DFT results

EV93 predicts that Sn4Se3SC4N4F4 (Pm, #6) (-0.75% biaxial strain in the (001) plane) has a calculated minimum vertical band gap of 2.941 eV.
HSE06+BSE predicts that ZnLuAlSe4 (I-4, #82) (at 2 GPa) has a median optical excitation energy of 4.994 eV.
SevenNet-0 (machine-learned potential) predicts that Ag4NpO5 (I4/m) has an elastic stiffness constant C44 of 14.29 GPa, a Hill-averaged Poisson ratio of 0.391, a longitudinal sound speed in the polycrystalline material of 3.091 km/s, a polycrystalline transverse sound velocity of 1.310 km/s and a θ_D from elastic constants of 177.4 K.
HSE06+D3(BJ) predicts that C6H4ClNO2 (P1, #1) (at 2 GPa) has a calculated minimum vertical band gap of 4.398 eV.
Experimentally, unstrained U3Sb4 (Th3P4 type, I-43d) has a saturation moment per atom of 0.669 μB. DFT (r2SCAN) predicts that Th3P4-type U3Sb4 (+1.6% biaxial strain in the (111) plane) has a net spin moment of 0.92 μB/atom.
DFT (LDA) predicts that FeIr4In3 (P4/mmm, #123) (+2.4% biaxial strain in the (001) plane) has a net spin moment of 0.53 μB/atom.
SG4 gives Nb2NiAs (P21/m, #11) a N(E) within ~0.2 eV of E_F of 0.628 states/eV per atom.
r2SCAN+D3(BJ) gives Ge2H6O2Se (Cmcm) a calculated band gap E_g of 2.94 eV.
M11 gives CaMg5Se6 (C2/m, #12) a calculated minimum vertical band gap of 8.099 eV.
SOGGA gives Heusler FeCo2Ge (Fm-3m) a mean Fermi speed of 2.086 10⁵ m/s, a DOS spin polarization near E_F of -68.75 % and a largest atomic spin magnetic moment of 2.757 Bohr magnetons.
DFT (LDA) gives half-Heusler TiPtGe a direction-averaged hole mass m_h (harmonic mean) of 0.648 mₑ.
DFT-PBEsol predicts that C4H7BrINS2 (Cc, #9) has an electron effective mass of 4.31 mₑ.
hybrid DFT (HSE06) predicts that ZnNi5 (Cmmm, #65) (on the lattice of MgNi5) has a N(E) within ~0.2 eV of E_F of 0.364 states/eV per atom, a DOS spin polarization near E_F of -42.26 % and a largest atomic spin magnetic moment of 0.830 Bohr magnetons.
HSE06+D3 predicts that C4H10N2O2 (Pnma, #62) (-0.8% biaxial strain in the (100) plane) has a calculated minimum vertical band gap of 6.182 eV, a direction-averaged hole mass m_h (harmonic mean) of 3.615 mₑ, a strain energy of 0.245 meV/atom and an average in-plane stress (tensile positive) of -0.301 GPa.
r2SCAN+SOC gives HfZr3Pb2As2 (P3m1, #156) a N(E) within ~0.2 eV of E_F of 0.735 states/eV per atom.
r2SCAN-L predicts that V2Pt3S4Se6 (P3m1, #156) has a N(E) within ~0.4 eV of E_F of 0.478 states/eV per atom, a DOS spin polarization near E_F of 68.57 % and a largest atomic spin magnetic moment of 1.434 Bohr magnetons.
DFT (r2SCAN) gives Sn4Cd2S3Te3 (P3m1, #156) a N(E) within ~0.4 eV of E_F of 0.093 states/eV per atom.
PET-OMat-S (machine-learned potential) predicts that DyNbO4 (C2/c, #15) has an arithmetic mean of the Voigt and Reuss shear moduli of 55.44 GPa, a Young's modulus E in the Hill approximation of 146.4 GPa, a Hill-averaged Poisson ratio of 0.321, a longitudinal sound speed in the polycrystalline material of 5.494 km/s, a polycrystalline transverse sound velocity of 2.823 km/s and a θ_D from elastic constants of 403.4 K.
r2SCAN+D3(BJ)-ATM predicts that C18H16N2O4 (P-1, #2) (at 4.5 GPa) has a calculated minimum vertical band gap of 2.561 eV.
OFR2 gives CoPtNi2Si5 (P3m1, #156) (remark: doubtful: it includes the strain energy of another functional's geometry) a heat of formation of -0.38 eV per atom.
PBEsol+SOC gives Fe5Pb (P4/mmm, #123) (spins ferromagnetic) a net spin moment of 2.05 μB/atom.
HLE17 predicts that Sc3FeO6 (R-3) (remark: not the ground state) has a net spin moment of 0.50 μB/atom.
DFT (r2SCAN) predicts that Ca2B2SiO7 (P-421m) (remark: doubtful) has a direction-averaged hole mass m_h (harmonic mean) of 3.580 mₑ.
MACE-MPA-0 (machine-learned potential) gives Sr3TiAl2O9 (P-3m1, #164) an atomic volume of 11.7 Å^3/atom.
hybrid DFT (HSE06) predicts that Al7P4As3 (R3m, #160) has a calculated band gap E_g of 1.92 eV.
r2SCAN+D3(BJ) predicts that SiSeS (P-4m2, #115) has an atomic volume of 22.5 Å^3/atom.
DFT-PBEsol gives Ti5Sn3 (P63/mcm, #193) a heat of formation of -0.43 eV per atom.
hybrid DFT (HSE06) gives SrPdIn (P-62m, #189) an atomic volume of 25.2 Å^3/atom.
DFT (r2SCAN) gives La3In2Ga (P-3m1, #164) (+1.6% biaxial strain in the (11-20) plane, other dimensions held) a nearest-neighbor distance averaged over all atoms of 3.360 Å, a min. In–1NN distance of 3.369 Å and a longest In bond length in the first coordination shell of 3.999 Å.
r2SCAN+rVV10 gives MoZn (I4/mmm) (-1% biaxial strain in the (100) plane) an atomic volume of 14.5 Å^3/atom.
DFT-PBEsol predicts that Rb2PbTe2 (Ibam, #72) (+1.5% biaxial strain in the (001) plane) has an electron effective mass of 0.96 mₑ.
DFT-PBEsol gives MnCo5Al4 (P4/mmm, #123) (at 5 GPa) a cell length a of 2.803 Å, a c-axis lattice parameter of 13.97 Å, a density ρ of 6.926 g/cm^3, a nearest-neighbor distance averaged over all atoms of 2.419 Å and a mean bond length between the Mn site and its 8 nearest neighbours of 2.403 Å.